Calculated properties

Calculations on an In atom (with a share of the trapped electrons; neighbours O at 2.09, 2.16, 2.25 and 2.28 Å; nearest metal In at 2.84 Å; 1.96 Å from the defect) at an O vacancy (charge 0; the missing O was bonded to 4 In; nearest metals In at 1.4 Å, In at 2.0 Å, In at 2.4 Å, In at 2.8 Å and Zn at 3.7 Å) in amorphous In-Zn oxide (In:Zn = 2:1) with LAK on r2SCAN geometries (remark: such values missed their lab check, which had only other elements; a learned potential made the glass) yield a ¹¹⁵In nuclear quadrupole coupling constant (C_Q) of -283 MHz and a quadrupolar asymmetry parameter ηQ of 0.15.
With DFT-r2SCAN, we obtain for an In atom (bonded to 5 O; 2.69 Å from the defect) at an O vacancy holding two H (charge +2; as one H on metal and a hydroxyl; the missing O was bonded to 2 In and 1 Zn; nearest metals Zn at 1.9 Å, In at 2.3 Å, In at 2.5 Å, Zn at 2.7 Å and In at 3.4 Å) in amorphous In-Zn mixed oxide with a molar In-to-Zn ratio of 5:1 (remark: such values missed their lab check, which had only other elements; a learned potential made the glass) a ¹¹⁵In nuclear quadrupole coupling constant (C_Q) of 296 MHz and a quadrupolar asymmetry parameter ηQ of 0.44.
Calculations on an In atom (bonded to 6 O; 2.37 Å from the defect) at interstitial H (charge -1; as a hydroxyl; nearest metals In at 2.4 Å, In at 2.5 Å, In at 2.5 Å, In at 2.6 Å and Ga at 3.0 Å) in amorphous In-Ga oxide (In:Ga = 2:1) with LAK on r2SCAN geometries (remark: such values missed their lab check, which had only other elements; a learned potential made the glass; metals trap two of the electrons, and in HSE06 such forms are almost never as stable as charge +1; includes a lasting rearrangement of the glass) yield a ¹¹⁵In nuclear quadrupole coupling constant (C_Q) of -193 MHz.
With DFT-r2SCAN, we obtain for an In atom (neighbours O at 2.06, 2.10, 2.18 and 2.29 Å; H at 1.74 Å; nearest metal In at 3.20 Å; 1.74 Å from the defect) at an O vacancy holding one H (charge -1; as H on metal; the missing O was bonded to 4 In; nearest metals In at 1.7 Å, In at 2.3 Å, In at 2.4 Å, In at 2.7 Å and In at 3.2 Å) in amorphous In-Ga oxide (In:Ga = 3:1) (remark: such values missed their lab check, which had only other elements; a learned potential made the glass; it may ionize in a larger cell; metals trap two of the electrons, and in HSE06 such forms are almost never as stable as charge +1; the sign means little, as η is near 1) a ¹¹⁵In nuclear quadrupole coupling constant (C_Q) of -415 MHz and a quadrupolar asymmetry parameter ηQ of 0.90.